According to PET-OMAD-S (machine-learned potential), neutral V$_\text{W}$ in TaWTe$_4$ (No. 187) (24-atom cell, from the pure elements) (remark: doubtful: it includes the strain energy of another functional's geometry) has a defect formation energy of 2.26 eV. At the DFT-PBE level, a neutral In-on-As antisite in zinc-blende InAs (F-43m) (32-atom cell, As-rich) shows a defect formation energy of 2.63 eV. At the DFT-r2SCAN level, neutral V$_\text{Se}$ (site 3 of 3) in Sb$_4$Te$_3$Se$_3$ (No. 1) (30-atom cell, from the pure elements) (remark: doubtful: it includes the strain energy of another functional's geometry) shows a defect formation energy of 1.65 eV. According to DFT (LDA), neutral Ga$_\text{Al}$ in Ga$_5$AlAs$_6$ (No. 146) (48-atom cell, from the pure elements) (remark: doubtful: it includes the strain energy of another functional's geometry) has a defect formation energy of 0.34 eV.